First-principles data

crystal & system & theory & remark & result \\
\hline
amorphous InGaZnO$_{4}$ with a low mass density of 5.53 g cm⁻³ & Zn atom (bonded to 3 O; to 4 O without the defect; 1.69 Å from the defect) at an O vacancy holding one H (charge -1; as H on metal; the missing O was bonded to 2 In and 1 Zn; nearest metals Zn at 1.7 Å, In at 1.7 Å, In at 2.3 Å, Zn at 3.2 Å and In at 3.3 Å) & HSE06 on r2SCAN geometries & such values missed their lab check; a learned potential made the glass; metals trap two of the electrons, and in HSE06 such forms are almost never as stable as charge +1; the sign means little, as η is near 1 & quadrupole coupling C_Q of ⁶⁷Zn 10.7 MHz \\
amorphous indium gallium zinc oxide with an atomic ratio of In:Ga:Zn = 1:3:2 & Zn atom (bonded to 4 O; 3.38 Å from the defect) at an O vacancy holding one H (charge +1; as H on metal; the missing O was bonded to 1 In, 1 Ga and 1 Zn; nearest metals Zn at 1.7 Å, Ga at 2.0 Å, In at 2.6 Å, Ga at 3.1 Å and Ga at 3.2 Å) & LAK on r2SCAN geometries & such values missed their lab check; a learned potential made the glass & quadrupole coupling C_Q of ⁶⁷Zn 12.5 MHz \\
indium zinc oxide (amorphous, 1 In per 3 Zn) & Zn atom (bonded to 4 O; 3.40 Å from the defect) at interstitial H (charge -1; as a hydroxyl; nearest metals Zn at 2.4 Å, In at 2.5 Å, Zn at 2.6 Å, In at 2.6 Å and Zn at 2.8 Å) & r²SCAN & such values missed their lab check; a learned potential made the glass; metals trap two of the electrons, and in HSE06 such forms are almost never as stable as charge +1; includes a lasting rearrangement of the glass & quadrupole coupling C_Q of ⁶⁷Zn -15.2 MHz; field-gradient asymmetry η 0.72 \\
indium zinc oxide (amorphous, 1 In per 1 Zn) & Zn atom (bonded to 4 O; 2.76 Å from the defect) at interstitial H (charge -1; as H on metal; nearest metals In at 2.0 Å, In at 2.0 Å, Zn at 2.8 Å, In at 2.9 Å and In at 3.8 Å) & r²SCAN & such values missed their lab check; a learned potential made the glass; usually not the lowest form at this charge & quadrupole coupling C_Q of ⁶⁷Zn -20.1 MHz; field-gradient asymmetry η 0.23 \\